Fr2CuF8 [I4/mmm] by DFT (r2SCAN) → nearest neighbours (F–F) 1.43 Å, nearest neighbours (Cu–F) 1.78 Å, nearest neighbours (Fr–F) 3.24 Å
Y6Bi3Sb2Se [C2/m] by r2SCAN+rVV10 → volume 29.4 Å³/atom
Hf5Zr5Ga6 [Amm2] by DFT (r2SCAN) → electrons per atom (filled shells, Hf 5d) 3.0, band centre from the Fermi level (filled shells, Hf 5d) -1.71 eV, electrons per atom (filled shells, Zr 4d) 2.9, band centre from the Fermi level (filled shells, Zr 4d) -1.29 eV, electrons per atom (filled shells, Ga 4s) 1.1, band centre from the Fermi level (filled shells, Ga 4s) -6.41 eV
YMo2Si2C [P4/mmm] by DFT (r2SCAN) → field gradient Vzz (Y) -7.76 ×10²¹ V/m², field gradient's asymmetry (Y) 0.00, field gradient Vzz (Mo) 17.8 ×10²¹ V/m², field gradient's asymmetry (Mo) 0.49, quadrupole coupling size (Mo) 9.46 MHz, highest NQR line (Mo) 2.72 MHz
Rb3Y3ThTe8 [R-3m] by r2SCAN+rVV10 → electrons per atom (filled shells, Rb 4p) 6.0, band centre from the valence band top (filled shells, Rb 4p) -11.06 eV, electrons per atom (filled shells, Y 4d) 1.8, electrons per atom (filled shells, Th 6d) 2.4, electrons per atom (filled shells, Th 5f) 0.6, band centre from the valence band top (filled shells, Th 5f) -0.89 eV
Sr2SnN [Cmcm] by r2SCAN+rVV10 → reflectance (450 nm) 36 %, reflectance (550 nm) 42 %, reflectance (633 nm) 46 %, reflectance (650 nm) 47 %
Ca8PtAu2 [C2/m] by DFT (r2SCAN) → resistivity times mean free path along worst axis 38.1 ×10⁻¹⁶ Ω m²
EuBr2·6H2O [P321] by r2SCAN+rVV10 → energy above hull 0.0 meV/atom, cohesive energy 3.67 eV/atom, density 3.00 g/cm³
C6H26N4O10S2 [P-1] by r2SCAN+rVV10 → formation energy -0.67 eV/atom
Ti2Mn2RhIrGe2 [P-4m2] by DFT (r2SCAN) → volume 13.2 Å³/atom
Ag3Sc3TiS8 [R-3m] by DFT (r2SCAN) → mean Bader charge (Ag) 0.55 e, mean Bader charge (Sc) 1.87 e, mean Bader charge (Ti) 1.92 e, mean Bader charge (S) -1.15 e
La6AuS5 [C2/m] by r2SCAN+rVV10 → resistivity times mean free path along worst axis 39.6 ×10⁻¹⁶ Ω m²